DFT results

SnPbSeS, two-dimensional (2D) nanosheet; PBE (remark: doubtful: the cell and its end members may not have kept one structure); ΔE_mix vs. isostructural 2D PbSnS2 and 2D PbSnSe2: 10.60 meV/atom
ordered PbSnSe1.5S0.5, two-dimensional (2D) nanosheet; PW91 (remark: doubtful: it includes the strain energy of another functional's geometry); ΔE_mix vs. isostructural 2D PbSnS2 and 2D PbSnSe2: 14.37 meV/atom